First-principles data

HSE06 run on baddeleyite (ZrO₂), V_Zr, in the q = -4 charge state (remark: a lower structure may have been missed; this charge state may not be the stable one) finished: distance from the vacancy site to its 2 nearest O neighbors = 2.18 Å, 3rd shortest vacancy–O distance = 2.35 Å, separation between the vacant lattice site and each of its 4th to 6th nearest oxygen atoms = 2.43 Å, distance from the vacancy site to the 7th closest O atom = 2.46 Å
HSE06 run on α-Al2O3 (R-3c), vacancy on Al's site, charge -3 (remark: a lower structure may have been missed; this charge state may not be the stable one) finished: distance from the vacancy site to its 3 nearest O neighbors = 2.01 Å, separation between the vacant lattice site and each of its 4th to 6th nearest oxygen atoms = 2.11 Å
PBEsol run on monoclinic Ga₂O₃, V_Ga, tetrahedral gallium position, defect charge -3 (remark: a lower structure may have been missed; this charge state may not be the stable one) finished: distance from the vacancy site to its 2 nearest O neighbors = 1.91 Å, 3rd shortest vacancy–O distance = 1.99 Å, distance from the vacancy site to the 4th closest O atom = 2.02 Å